Computed values

formula	symmetry	case	theory	remark	result
Zr<sub>3</sub>MgN	Pmmm	-	r2SCAN+SOC	-	average DOS within approximately ±0.4 eV of the Fermi level 0.570 states/eV per atom
Co<sub>2</sub>MnMo	P4/mmm	zinc dopant on a manganese site, 1/8 substitution	DFT (LDA)	-	average DOS within approximately ±0.4 eV of the Fermi level 0.992 states/eV per atom; spin polarization near the Fermi level -2.03 %; net μ<sub>spin</sub> per cell 5.267 μB; maximum site-projected spin moment 0.951 μB
molybdenum iron boride	P4/mbm	-	PBEsol+SOC	-	average DOS within approximately ±0.4 eV of the Fermi level 0.553 states/eV per atom; maximum site-projected spin moment 1.594 μB; maximum absolute m<sub>orb</sub> over all atomic sites 0.054 μB
famatinite Cu<sub>3</sub>SbS<sub>4</sub>	I-42m	gallium dopant on an antimony site, 1/4 substitution	DFT-r2SCAN	-	average DOS within approximately ±0.4 eV of the Fermi level 0.385 states/eV per atom
CuY<sub>2</sub>Se	R-3m	neutral missing copper atom, 28-site supercell	DFT-PBEsol	-	average DOS within approximately ±0.4 eV of the Fermi level 0.746 states/eV per atom
ZnAgAu<sub>2</sub>	P4/mmm	neutral silver-on-gold antisite defect, 32-site supercell	r2SCAN+SOC	-	average DOS within approximately ±0.4 eV of the Fermi level 0.255 states/eV per atom
AlIr<sub>2</sub>TaSr	I-4m2	zinc dopant on an aluminum site, 1/5 substitution	DFT-PBEsol	-	average DOS within approximately ±0.4 eV of the Fermi level 0.698 states/eV per atom
Hf<sub>2</sub>CN	R3m	silicon dopant on a carbon site, 1/7 substitution	DFT (LDA)	-	average DOS within approximately ±0.4 eV of the Fermi level 0.329 states/eV per atom
ZrTl2Ga	Fmmm	-	HSE12s	-	average DOS within approximately ±0.4 eV of the Fermi level 0.299 states/eV per atom
Cu<sub>5</sub>CoY<sub>6</sub>	C2/m	nickel dopant on a copper site (site 2 of 3), 1/10 substitution	DFT-PBEsol	-	average DOS within approximately ±0.4 eV of the Fermi level 0.719 states/eV per atom
RuNi<sub>5</sub>Co<sub>2</sub>Ge<sub>2</sub>Si<sub>6</sub>	P1	-	DFT-HSE06	-	average DOS within approximately ±0.4 eV of the Fermi level 0.260 states/eV per atom
Pd3Au2Al	C2/m	neutral Au vacancy (site 3 of 3), 36-atom cell	DFT-r2SCAN	-	average DOS within approximately ±0.4 eV of the Fermi level 0.283 states/eV per atom
Nb2Mo2AlC3	P63/mmc	W substituting for Mo, 25% W	DFT-PBEsol	-	average DOS within approximately ±0.4 eV of the Fermi level 0.462 states/eV per atom
AlRu<sub>6</sub>Ti<sub>5</sub>	Immm	-	DFT-HSE06	-	average DOS within approximately ±0.4 eV of the Fermi level 0.225 states/eV per atom
Al<sub>4</sub>Ti<sub>8</sub>C<sub>3</sub>N	P2/m	neutral missing aluminum atom (site 2 of 2), 32-site supercell	DFT-HSE06	-	average DOS within approximately ±0.4 eV of the Fermi level 0.376 states/eV per atom
Al<sub>5</sub>RhCa	P4/mmm	lanthanum dopant on a calcium site, 1/4 substitution	WC	-	average DOS within approximately ±0.4 eV of the Fermi level 0.324 states/eV per atom
Nb<sub>2</sub>PdS<sub>6</sub>	C2/m	chlorine dopant on a sulfur site (site 1 of 3), 8.33% Cl substitution	rVV10	-	average DOS within approximately ±0.4 eV of the Fermi level 0.242 states/eV per atom
Al<sub>8</sub>CuPtRh<sub>2</sub>	C222	palladium dopant on a copper site, 1/4 substitution	DFT-r2SCAN	-	average DOS within approximately ±0.4 eV of the Fermi level 0.371 states/eV per atom
Hf3GaN	Cmcm	-	DFT-r2SCAN	-	average DOS within approximately ±0.4 eV of the Fermi level 0.466 states/eV per atom
Sn<sub>4</sub>CuAu<sub>2</sub>	C2/m	neutral copper-on-tin antisite defect (5-fold site), 28-site supercell	r2SCAN+SOC	-	average DOS within approximately ±0.4 eV of the Fermi level 0.375 states/eV per atom
ReBe<sub>2</sub>	P6<sub>3</sub>/mmc	-	DFT-HSE06	-	average DOS within approximately ±0.4 eV of the Fermi level 0.262 states/eV per atom
Ti3VC2N2	Cm	neutral N vacancy (next to 5 Ti and 1 V), 32-atom cell	DFT-PBEsol	-	average DOS within approximately ±0.4 eV of the Fermi level 0.405 states/eV per atom
AlGaPdRu	Pmmm	-	HSE12	-	average DOS within approximately ±0.4 eV of the Fermi level 0.155 states/eV per atom
AlRh<sub>4</sub>Ca<sub>2</sub>Si<sub>3</sub>	P-4m2	neutral missing silicon atom (5-fold site), 40-site supercell	DFT-PBEsol	-	average DOS within approximately ±0.4 eV of the Fermi level 0.416 states/eV per atom
In<sub>2</sub>Au	P31m	-	DFT-r2SCAN	-	average DOS within approximately ±0.4 eV of the Fermi level 0.405 states/eV per atom
CaRh2	Fd-3m	neutral N interstitial, 24-atom cell	DFT-r2SCAN	-	average DOS within approximately ±0.4 eV of the Fermi level 0.816 states/eV per atom
niobium monosulfide	P-3m1	hafnium dopant on a niobium site, 1/18 substitution	GFN1-xTB (tight binding)	-	average DOS within approximately ±0.4 eV of the Fermi level 1.628 states/eV per atom
AuPd<sub>3</sub>La<sub>2</sub>As<sub>4</sub>	P-4m2	neutral gold-on-palladium antisite defect (4-fold site), 30-site supercell	MS0	-	average DOS within approximately ±0.4 eV of the Fermi level 0.344 states/eV per atom
Ba3LaTa2O9	P-3m1	Sb substituting for Ta, 1 in 6	r2SCAN-L	doubtful: the average over energy may be far from the value at the Fermi level itself, and can even change the other way	average DOS within approximately ±0.4 eV of the Fermi level 0.158 states/eV per atom
NiRh<sub>2</sub>ScB	P4/mmm	-	optB88-vdW	-	average DOS within approximately ±0.4 eV of the Fermi level 0.169 states/eV per atom
orthorhombic lanthanum titanium trioxide	-	bismuth dopant on a titanium site, 1/8 substitution	DFT (LDA)	-	average DOS within approximately ±0.4 eV of the Fermi level 0.484 states/eV per atom
SnYb<sub>2</sub>Ge<sub>2</sub>	P4/mbm	-	DFT-PBEsol	doubtful: two programs disagree under PBEsol	average DOS within approximately ±0.4 eV of the Fermi level 4.113 states/eV per atom